DFT results

Calculations on monoclinic Zn2La3Ge4 (space group C2/m) with r2SCAN yield an imaginary part of the interband dielectric function at 0.5 eV of 35, an imaginary part of the interband dielectric function at 0.75 eV of 34, an imaginary part of the interband dielectric function at 1 eV of 30, an imaginary part of the interband dielectric function at 1.25 eV of 28, an imaginary part of the interband dielectric function at 1.5 eV of 26 and an imaginary part of the interband dielectric function at 2 eV of 21.

Calculations on cubic As5Se8 (space group F-43m) with r2SCAN+rVV10 yield an imaginary part of the interband dielectric function at 0.5 eV of 0.01, an imaginary part of the interband dielectric function at 0.75 eV of 1.3, an imaginary part of the interband dielectric function at 1 eV of 11, an imaginary part of the interband dielectric function at 1.25 eV of 7.4, an imaginary part of the interband dielectric function at 1.5 eV of 11 and an imaginary part of the interband dielectric function at 2 eV of 10.

With r2SCAN, we obtain for orthorhombic WTa5 (space group Cmmm) an imaginary part of the interband dielectric function at 0.5 eV of 90, an imaginary part of the interband dielectric function at 0.75 eV of 39, an imaginary part of the interband dielectric function at 1 eV of 18, an imaginary part of the interband dielectric function at 1.25 eV of 11, an imaginary part of the interband dielectric function at 1.5 eV of 8.9 and an imaginary part of the interband dielectric function at 2 eV of 11.

Calculations on monoclinic La5CaS6 (space group C2/m) with r2SCAN+rVV10 yield an imaginary part of the interband dielectric function at 0.5 eV of 46, an imaginary part of the interband dielectric function at 0.75 eV of 10, an imaginary part of the interband dielectric function at 1 eV of 4.2, an imaginary part of the interband dielectric function at 1.25 eV of 2.4, an imaginary part of the interband dielectric function at 1.5 eV of 1.7 and an imaginary part of the interband dielectric function at 2 eV of 1.5.

With r2SCAN, we obtain for orthorhombic Pd3Rh3Nb2 (space group Pmmm) an imaginary part of the interband dielectric function at 0.5 eV of 26, an imaginary part of the interband dielectric function at 0.75 eV of 30, an imaginary part of the interband dielectric function at 1 eV of 39, an imaginary part of the interband dielectric function at 1.25 eV of 40, an imaginary part of the interband dielectric function at 1.5 eV of 50 and an imaginary part of the interband dielectric function at 2 eV of 43.

Calculations on tetragonal titanium monoaluminide (space group I4_1/amd) with r2SCAN yield an imaginary part of the interband dielectric function at 3 eV of 13 and an imaginary part of the interband dielectric function at 5 eV of 8.5.

Calculations on Hf3Nb2B6 (space group Cmmm) with r2SCAN yield an imaginary part of the interband dielectric function at 0.5 eV of 43, an imaginary part of the interband dielectric function at 0.75 eV of 31, an imaginary part of the interband dielectric function at 1 eV of 18, an imaginary part of the interband dielectric function at 1.25 eV of 16, an imaginary part of the interband dielectric function at 1.5 eV of 17 and an imaginary part of the interband dielectric function at 2 eV of 20.

Calculations on cubic SnPu3H (space group Pm-3m) with r2SCAN yield an imaginary part of the interband dielectric function at 0.5 eV of 21, an imaginary part of the interband dielectric function at 0.75 eV of 16, an imaginary part of the interband dielectric function at 1 eV of 25, an imaginary part of the interband dielectric function at 1.25 eV of 27, an imaginary part of the interband dielectric function at 1.5 eV of 23 and an imaginary part of the interband dielectric function at 2 eV of 23.

Calculations on Ca3Ni4As4 (space group Immm) with r2SCAN yield an imaginary part of the interband dielectric function at 0.5 eV of 38, an imaginary part of the interband dielectric function at 0.75 eV of 22, an imaginary part of the interband dielectric function at 1 eV of 16, an imaginary part of the interband dielectric function at 1.25 eV of 18, an imaginary part of the interband dielectric function at 1.5 eV of 14 and an imaginary part of the interband dielectric function at 2 eV of 11.

With r2SCAN, we obtain for tetragonal Hf4Se (space group I-42d) an imaginary part of the interband dielectric function at 0.5 eV of 43, an imaginary part of the interband dielectric function at 0.75 eV of 37, an imaginary part of the interband dielectric function at 1 eV of 41, an imaginary part of the interband dielectric function at 1.25 eV of 35, an imaginary part of the interband dielectric function at 1.5 eV of 29 and an imaginary part of the interband dielectric function at 2 eV of 25.

Calculations on cubic ZnAuScY (space group F-43m) with r2SCAN yield an imaginary part of the interband dielectric function at 0.5 eV of 58, an imaginary part of the interband dielectric function at 0.75 eV of 24, an imaginary part of the interband dielectric function at 1 eV of 12, an imaginary part of the interband dielectric function at 1.25 eV of 14, an imaginary part of the interband dielectric function at 1.5 eV of 13 and an imaginary part of the interband dielectric function at 2 eV of 8.9.

Calculations on tetragonal Ga9ScY2 (space group P4/mmm) with r2SCAN yield an imaginary part of the interband dielectric function at 0.5 eV of 66, an imaginary part of the interband dielectric function at 0.75 eV of 24, an imaginary part of the interband dielectric function at 1 eV of 19, an imaginary part of the interband dielectric function at 1.25 eV of 36, an imaginary part of the interband dielectric function at 1.5 eV of 43 and an imaginary part of the interband dielectric function at 2 eV of 35.

With r2SCAN, we obtain for tetragonal Pd3ScCa2 (space group P4/mmm) an imaginary part of the interband dielectric function at 3 eV of 4.8 and an imaginary part of the interband dielectric function at 5 eV of 7.5.

With r2SCAN, we obtain for orthorhombic Al6MgSc5 (space group Immm) an imaginary part of the interband dielectric function at 0.5 eV of 50, an imaginary part of the interband dielectric function at 0.75 eV of 26, an imaginary part of the interband dielectric function at 1 eV of 21, an imaginary part of the interband dielectric function at 1.25 eV of 28, an imaginary part of the interband dielectric function at 1.5 eV of 34 and an imaginary part of the interband dielectric function at 2 eV of 27.

Calculations on tetragonal Rh2Ba3O7 (space group I4/mmm) with r2SCAN yield an imaginary part of the interband dielectric function at 0.5 eV of 2.4, an imaginary part of the interband dielectric function at 0.75 eV of 9.2, an imaginary part of the interband dielectric function at 1 eV of 1.2, an imaginary part of the interband dielectric function at 1.25 eV of 2.3, an imaginary part of the interband dielectric function at 1.5 eV of 2.9 and an imaginary part of the interband dielectric function at 2 eV of 4.6.

Calculations on tetragonal GaZr5Sb2 (space group I4/mcm) with r2SCAN yield an imaginary part of the interband dielectric function at 0.5 eV of 68, an imaginary part of the interband dielectric function at 0.75 eV of 49, an imaginary part of the interband dielectric function at 1 eV of 33, an imaginary part of the interband dielectric function at 1.25 eV of 26, an imaginary part of the interband dielectric function at 1.5 eV of 18 and an imaginary part of the interband dielectric function at 2 eV of 14.

With r2SCAN, we obtain for orthorhombic Zn2HfSc2 (space group Cmcm) an imaginary part of the interband dielectric function at 0.5 eV of 46, an imaginary part of the interband dielectric function at 0.75 eV of 28, an imaginary part of the interband dielectric function at 1 eV of 26, an imaginary part of the interband dielectric function at 1.25 eV of 23, an imaginary part of the interband dielectric function at 1.5 eV of 22 and an imaginary part of the interband dielectric function at 2 eV of 20.

Calculations on MgIn4Ga (space group C2/m) with r2SCAN yield an imaginary part of the interband dielectric function at 0.5 eV of 164, an imaginary part of the interband dielectric function at 0.75 eV of 123, an imaginary part of the interband dielectric function at 1 eV of 84, an imaginary part of the interband dielectric function at 1.25 eV of 54, an imaginary part of the interband dielectric function at 1.5 eV of 36 and an imaginary part of the interband dielectric function at 2 eV of 15.

With r2SCAN, we obtain for tetragonal Ru4TaZr5 (space group P4/mmm) an imaginary part of the interband dielectric function at 3 eV of 18 and an imaginary part of the interband dielectric function at 5 eV of 14.

With r2SCAN, we obtain for HfZr3Ir2 (space group Pmc21) an imaginary part of the interband dielectric function at 0.5 eV of 44, an imaginary part of the interband dielectric function at 0.75 eV of 32, an imaginary part of the interband dielectric function at 1 eV of 27, an imaginary part of the interband dielectric function at 1.25 eV of 27, an imaginary part of the interband dielectric function at 1.5 eV of 25 and an imaginary part of the interband dielectric function at 2 eV of 20.

Calculations on tetragonal SnPd6Y (space group P4/mmm) with r2SCAN yield an imaginary part of the interband dielectric function at 0.5 eV of 23, an imaginary part of the interband dielectric function at 0.75 eV of 20, an imaginary part of the interband dielectric function at 1 eV of 28, an imaginary part of the interband dielectric function at 1.25 eV of 35, an imaginary part of the interband dielectric function at 1.5 eV of 32 and an imaginary part of the interband dielectric function at 2 eV of 28.

Calculations on orthorhombic InAu4Ca (space group Cmcm) with r2SCAN yield an imaginary part of the interband dielectric function at 3 eV of 7.0 and an imaginary part of the interband dielectric function at 5 eV of 4.6.

Calculations on monoclinic BiPd6Ba2Te (space group C2/m) with r2SCAN+rVV10 yield an imaginary part of the interband dielectric function at 3 eV of 9.3 and an imaginary part of the interband dielectric function at 5 eV of 4.6.

Calculations on orthorhombic Ga4Cu5Ba2 (space group Fmmm) with r2SCAN yield an imaginary part of the interband dielectric function at 3 eV of 11 and an imaginary part of the interband dielectric function at 5 eV of 5.4.

Calculations on tetragonal Co2ErSi2 (space group I4/mmm) with r2SCAN yield an imaginary part of the interband dielectric function at 3 eV of 12 and an imaginary part of the interband dielectric function at 5 eV of 7.0.

With r2SCAN, we obtain for tetragonal Al2AuAgLa (space group I-4m2) an imaginary part of the interband dielectric function at 3 eV of 5.4 and an imaginary part of the interband dielectric function at 5 eV of 8.4.

With r2SCAN, we obtain for tetragonal Pd5HfSb (space group P4/mmm) an imaginary part of the interband dielectric function at 0.5 eV of 26, an imaginary part of the interband dielectric function at 0.75 eV of 53, an imaginary part of the interband dielectric function at 1 eV of 37, an imaginary part of the interband dielectric function at 1.25 eV of 24, an imaginary part of the interband dielectric function at 1.5 eV of 24 and an imaginary part of the interband dielectric function at 2 eV of 29.

With r2SCAN, we obtain for Ti3V2B6 (space group Cmmm) an imaginary part of the interband dielectric function at 3 eV of 18 and an imaginary part of the interband dielectric function at 5 eV of 9.9.

With r2SCAN, we obtain for monoclinic Pd2NiLa3 (space group P2_1/m) an imaginary part of the interband dielectric function at 0.5 eV of 78, an imaginary part of the interband dielectric function at 0.75 eV of 42, an imaginary part of the interband dielectric function at 1 eV of 25, an imaginary part of the interband dielectric function at 1.25 eV of 22, an imaginary part of the interband dielectric function at 1.5 eV of 23 and an imaginary part of the interband dielectric function at 2 eV of 19.

Calculations on EuAl2Ge2 (space group P-3m1) with r2SCAN yield an imaginary part of the interband dielectric function at 0.5 eV of 12, an imaginary part of the interband dielectric function at 0.75 eV of 8.5, an imaginary part of the interband dielectric function at 1 eV of 9.4, an imaginary part of the interband dielectric function at 1.25 eV of 5.7, an imaginary part of the interband dielectric function at 1.5 eV of 8.7 and an imaginary part of the interband dielectric function at 2 eV of 11.

With r2SCAN, we obtain for Mg2Au9Zn3 (space group C222) an imaginary part of the interband dielectric function at 3 eV of 5.3 and an imaginary part of the interband dielectric function at 5 eV of 4.6.

Calculations on La2YInC (space group P4/mmm) with r2SCAN yield an imaginary part of the interband dielectric function at 3 eV of 11 and an imaginary part of the interband dielectric function at 5 eV of 8.6.